Computed values

Interstitial H in diamond cubic Si [Fd-3m] (charge -1, no free-carrier scattering, 1e20 defects/cm³) was studied in r2SCAN + T-matrix and Boltzmann transport (remark: this method missed its lab check on dopants that give free carriers), where its κ_L at 200 K equals 205 W/m-K, its κ_L at 400 K equals 91.1 W/m-K and its κ_L at 600 K equals 59.1 W/m-K.
Within transition-state theory on r2SCAN+rVV10, the reaction HfCp(OMe)3 → Hf(C5H5)(OMe)2* + OMe* (HfCp(OMe)3 = (cyclopentadienyl)trimethoxohafnium) at a full inhibitor layer of (dimethylamino)trimethylsilane (bound by SiMe3(NMe2) → SiC5H14N* + ½ H2; 1.9 per nm²) on clean Ru(0001) surface (10 Pa gas pressure, 1.57 nm² cell) (remark: not checked against measurements; from a constrained structure, not a true saddle; the inhibitors move aside, over an unknown barrier; the product can fall back, so it assumes a further step that takes 1 s; with estimated vibrations) is found to have a log10 of the net rate per site in s⁻¹ at 150 °C, ignoring competing reactions of -11.0, a log10 of the net rate per site in s⁻¹ at 250 °C, ignoring competing reactions of -12.6 and a log10 of the net rate per site in s⁻¹ at 350 °C, ignoring competing reactions of -13.7.
The band of the antisymmetric deformation of CH3 bonded to Si (6 modes per cell) at the reacting site after the step O-H* + SiMe3(NMe2) → O-SiMe3* + HNMe2 on dehydrated a-SiO₂ with 1.4 free OH groups per nm² and strained, exposed Si atoms (1.5 nm² surface cell) was studied in r2SCAN+rVV10 (remark: not checked against measurements; one small patch, and a learned potential made the glass; the product may have lower forms), where its infrared intensity per cell for polarization perpendicular to the surface equals 5.6 km/mol.
An ordered monolayer of the phosphonic acid C10H6F17O3P (R-PO(OH)2 → RPO3H* + ½ H2, R = 1H,1H,2H,2H-perfluorodecyl) on clean TiN(100) (packing density 3.2 molecules/nm², 2 per supercell) was studied in r2SCAN+rVV10 on rev-vdW-DF2 geometries (remark: not checked against measurements), where its grafting energy per molecule from the vapour onto the ungrafted surface (favourable when negative) equals -4.14 eV and its bare-surface work function Φ_0 equals 2.79 eV.
Within DFT-LDA, bilayer PtS₂ in antiparallel alignment as it slides from the AbC AcB to the AbC BaC configuration (anion sites in capitals, lowest plane first, at a biaxial strain of +2%) (remark: not checked against measurements) is found to have an a (fixed at the monolayer value for the given strain) of 3.589 Å, a Δ(V_vac,top − V_vac,bottom) of -270.6 mV, a switchable vertical polarization in 2D (half the absolute difference in areal dipole density between the two states) of 1.198 pC/m, a sliding activation barrier E_a of 31.48 meV per unit cell, an interlayer sliding barrier per unit area of 2.822 meV/Å^2 and a maximum lateral force per unit area during interlayer sliding of 695 MPa.
a free-standing (100) slab of monoclinic (P21/c) HfO₂ with 6 cation layers (surface loading of 2 NH₃ for every 27 Å² of each face) was studied in r2SCAN+rVV10 (remark: the same calculation in HSE06 missed its lab check; sensitive to the arrangement of H; the k-mesh can miss a band edge), where its average bulk-referenced IP of the two surfaces equals 4.44 eV.
the reaction CCHCH(O)CHC* → CCHCHO* + CHC* on Ir(111) was studied in rev-vdW-DF2 (remark: not checked against measurements), where its ΔE_rxn (species adsorbed separately) equals 0.11 eV.
Within optB86b-vdW on r2SCAN geometries, Ru hopping between interstitial positions in Ti₂CN [I4₁/amd] (alloy with ordered site occupancies) (remark: not checked against measurements) is found to have a migration energy along [100] of 0.75 eV, a migration barrier in all three dimensions of 0.93 eV and a highest saddle-point energy along the Ru diffusion path relative to bulk Ru of 9.56 eV.
Within GGA-PBEsol, randomly placed Hf vacancies in HfN [Fm-3m] (5.8 per 100 lattice sites, or 12% of the Hf sites) is found to have an RMS atomic displacement from lattice sites of 0.14 Å and a largest principal strain against the perfect crystal at equal volume (in any cell, uncertain by up to 2 points) of 0.3 %.
Within r2SCAN+rVV10, the band of the S-C stretch of CH2 bonded to C and S (mixed with the skeletal bend at Mo bonded to 10 Mo and S; one mode per cell) at the reacting site after the step EtSH → SEt* + H* (EtSH dissociates at a bond to H) on clean Mo(110) surface (1.1 nm² surface cell) (remark: not checked against measurements; the product may have lower forms) is found to have an infrared intensity per cell for polarization perpendicular to the surface of 0.1 km/mol.
Within GGA-PBEsol, Os on Pd(110) in pseudomorphic registry (remark: the same calculation in r2SCAN+rVV10 missed its lab check on wetting) is found to have an energy change per atom on transferring metal from its unstrained bulk to monolayer 1 (negative when it wets) of 1.72 eV, an energy per atom to add ML 2, referenced to strain-free bulk metal of -0.25 eV, an energy per atom to add ML 3, referenced to strain-free bulk metal of 0.31 eV, a formation energy of the first monolayer per unit area, from the bulk metal and the bare substrate of 2.60 J/m², a binding energy per atom of the first monolayer relative to free atoms (positive = bound) of 7.74 eV and a subsurface burial energy of the first monolayer, per atom (negative if burial is favored) of -0.92 eV.
The initial uptake of (cyclopentadienyl)tris(dimethylamido)hafnium after the inhibitor iodoethane (100 Pa; a full layer wherever it stays) on bare Cu(111) versus amorphous HfO2 with 6.7 OH per nm² (precursor at 10 Pa) was studied in transition-state theory on rev-vdW-DF2//r2SCAN+rVV10 (no better than guessing on published processes) (remark: this method missed its lab check on sticking probabilities; first steps on ideal surfaces, not a film's selectivity; one patch of a glass that a learned potential made; this approach missed its lab check on selectivity; uptake on HfO2 is rough), where its decadic logarithm of the uptake rate ratio r(Cu(111))/r(HfO₂) at 150 °C equals -1.6, its decadic logarithm of the uptake rate ratio r(Cu(111))/r(HfO₂) at 250 °C equals -2.5 and its decadic logarithm of the uptake rate ratio r(Cu(111))/r(HfO₂) at 350 °C equals -2.8.
Within HSE06 on r2SCAN geometries, an O atom (bonded to 1 In, 1 Ga and 1 Zn; 2.49 Å from the defect) at an O vacancy holding two H (charge +2; as one H on metal and a hydroxyl; the missing O was bonded to 2 In and 1 Zn; nearest metals In at 2.1 Å, Zn at 2.1 Å, In at 2.2 Å, Ga at 2.9 Å and Zn at 3.4 Å) in amorphous InGaZnO₄ generated with a cooling rate of 3 K/ps (remark: such values missed their lab check; a learned potential made the glass) is found to have a C_Q(¹⁷O) of 5.24 MHz.
Within r2SCAN ΔSCF on r2SCAN+rVV10 geometries, an Al atom (bonded to 3 Cl, and to O of the surface) of intact adsorbed AlCl3 on hydroxylated α-Al₂O₃ (0001) facet with bridge-bonded OH at a surface concentration of 15.3/nm² (areal coverage of 0.73 per square nanometer) (remark: not checked against measurements) is found to have an Al 2p3/2 CLS relative to Al coordinated to 3 Cl in an isolated AlCl₃ molecule of -3.01 eV, an initial-state term of ΔE_B(Al 2p3/2) relative to Al attached to 3 Cl in AlCl₃ gas of -2.03 eV and a final-state relaxation contribution to the Al 2p3/2 chemical shift from aluminum bonded to 3 chlorine atoms in the free AlCl₃ molecule of -0.98 eV.
Within r2SCAN meta-GGA, a Zn atom (bonded to 4 O at 1.95 to 2.06 Å) (the higher in coupling of 2 such) in amorphous 2:1:3 indium-gallium-zinc oxide (pristine structure from quench run 1) (remark: such values missed their lab check; a learned potential made the glass) is found to have a C_Q(⁶⁷Zn) of 26.7 MHz and an asymmetry parameter of the nuclear quadrupole interaction of 0.47.
Al(CH3CH(CH2)CH3)3 adsorbed on Al-terminated θ-CuAl2(001) precovered with 2.7 CH3CH(CH2)CH3 per nm² (supercell area of 1.83 nm²) was studied in rev-vdW-DF2 (remark: the layer rearranges into a higher form than its reference, and a lower one may exist; it may split as it lands; the search may have missed a lower arrangement of the layer), where its shortest adsorbate-surface Al-Al bond length equals 2.77 Å, its nearest surface Al distance from adsorbate C equals 2.46 Å, its maximum Al-C bond length within the adsorbate equals 2.09 Å and its length of the longest C-C bond within the adsorbed species equals 1.55 Å.
the surface dissociation step CNH* + * → CN* + H* on Al/Ir-terminated IrAl(110) was studied in rev-vdW-DF2, where its N-H separation at the saddle point for the dissociating bond equals 1.26 Å, its magnitude of the imaginary vibrational wavenumber at the saddle point, slab kept rigid equals 1200 cm^-1, its net adsorbate charge at the transition state from Bader analysis equals -0.47 e and its ZPE correction to the forward barrier equals -0.15 eV.
Within GGA-PBEsol, perovskite PbZrO3 (stress-free, space group R3c, pseudocubic axes a ≤ b ≤ c) (remark: not checked against measurements) is found to have a mean metal–anion–metal bridging angle between octahedra of 159.9 deg and a largest absolute difference between a cell angle and 90° of 0.3 deg.
The reaction Hf-N-H* + TaCl5 → Hf-N-TaCl4* + HCl (next cycle's ligand exchange; following N-H* + HfCl4 → N-HfCl3* + HCl and then N-HfCl3* + NH3 → N-HfCl2(NH2)* + HCl and then N-HfCl2(NH2)* + NH3 → N-HfCl(NH2)2* + HCl and then N-HfCl(NH2)2* + NH3 → N-Hf(NH2)3* + HCl; the grafted Hf is bonded to one N and two NH2 of the surface) on beta-Si₃N₄ (0001) surface, 6.0 NH₂/nm² + 6.0 NH/nm² (1.50 nm² supercell) was studied in r2SCAN+rVV10, where its r(Ta-N), bond formed, in the product geometry equals 1.83 Å.
A C atom (in C4H12N2Si; bonded to 3 H and N; one of 4 alike) of reacted SiH2(NMe2)2 (split into C4H12N2Si (on Al and Ru) and 2 × H (on Ru)) on bare RuAl(110) (coverage 1.00 per nm²) was studied in r2SCAN on r2SCAN+rVV10 geometries (remark: other products may be lower), where its Bader charge on C in the ground state equals 0.35 e and its peak-to-peak variation of the initial-state carbon 1s shift among like atoms equals 0.34 eV.
An O atom (neighbours Ga at 1.82 Å (which has 3 O), Zn at 1.87 Å (4 O), Zn at 1.95 Å (4 O); 3.23 Å from the defect) at an O vacancy holding one H (charge 0; as H on metal; the missing O was bonded to 1 Ga and 3 Zn; nearest metals Zn at 1.8 Å, Ga at 1.8 Å, Zn at 2.9 Å, Zn at 3.4 Å and Zn at 3.4 Å) in amorphous 1:1:2 indium-gallium-zinc oxide was studied in r2SCAN meta-GGA (remark: a learned potential made the glass; this form is never the stable one in HSE06), where its integrated s spin density within the atom's PAW sphere equals 0.006 electrons and its p-electron spin moment of the atom within its PAW sphere equals 0.091 electrons.
Within scalar-relativistic Hartree-Fock, a pair of neutral Ni and Y atoms in vacuum (state: lowest found, energy reference: free atoms) (remark: not checked against measurements) is found to have an interaction energy at a separation of 0.25 Å of 11068.3 eV, an interaction energy at a separation of 0.3 Å of 7203.8 eV, an interaction energy at a separation of 0.35 Å of 4792.6 eV, an interaction energy at a separation of 0.4 Å of 3344.4 eV, an interaction energy at a separation of 0.45 Å of 2395.2 eV and an interaction energy at a separation of 0.5 Å of 1743.7 eV.
The etch step *AlCl + *Cl → AlCl2(g) (the Al is an adatom, and takes Cl from the terrace) on Cl-covered Al(111) (0.9 Cl atoms per nm² on the terrace) (1.10 nm² supercell) was studied in r2SCAN+rVV10 (remark: not checked against measurements; the open-shell product is less sure; the saddle may be that of another motion), where its maximum energy climb along the path through desorption, from any state to a later one equals 2.23 eV.
gaseous AlMe(iPr)⁻ (anion of: isopropyl(methyl)aluminium) was studied in ωB97M-V//ωB97X-D3(BJ), where its spin multiplicity of the ground state equals 1.